First-principles data

B2 neptunium monotelluride
functional: r²SCAN+rVV10
crystal elongation from the Wulff construction: 1
Wulff shape flatness: 1
relative area of the {100} form in the equilibrium morphology: 6 %

BeCN₂ in Pbcm, #57
functional: r²SCAN+rVV10
net spin moment: 0.00 μ_B/atom

CsPaO₃ in C2/m, #12
functional: r²SCAN+rVV10
density: 6.33 g/cc
energy relative to the most stable decomposition products: 83 meV atom⁻¹
E_coh: 6.51 eV atom⁻¹

hexagonal Laves phase Mn₂Co₃Ge
functional: r2SCAN meta-GGA
heat of formation: -0.17 eV atom⁻¹

ScInTe₂ in P3̄m1, #164, (0001) facet
functional: r²SCAN+rVV10
IP: 4.04 eV

BaRh3Ge2 in Imma
functional: r2SCAN meta-GGA
density: 9.00 g/cc
energy relative to the most stable decomposition products: -29 meV atom⁻¹
E_coh: 5.07 eV atom⁻¹
DOS at the Fermi level: 0.31 per eV per atom

LaZrTa5W3 in P4/nmm
functional: r2SCAN meta-GGA
density: 14.36 g/cc
energy relative to the most stable decomposition products: 54 meV atom⁻¹
E_coh: 7.35 eV atom⁻¹
DOS at the Fermi level: 0.94 per eV per atom

Ca₃PtN in Pm3̄m, #221
functional: r²SCAN+rVV10
net spin moment: 0.00 μ_B/atom